Task: estimate the r²SCAN result for tetragonal MoMn3Al2Ge2 (space group #115).
Answer: modulus of elasticity in shear 63 GPa and modulus of elasticity 161 GPa

Task: estimate the PBEsol+DMFT at 600 K with a fixed double counting, paramagnetic result for tetragonal MnGe2 (space group #140) (double counting: fixed, bands: pbesol, kelvin: 600).
Answer: DMFT bandgap Eg in the PM phase 0.0 eV, m*/m_band (DMFT) 3.45, DMFT Sommerfeld coefficient Cel/T per formula unit 37.1 mJ/(mol K²), largest screened local moment along one axis from paramagnetic DMFT 1.63 Bohr magnetons and maximum instantaneous local moment along a single axis (DMFT) 2.46 Bohr magnetons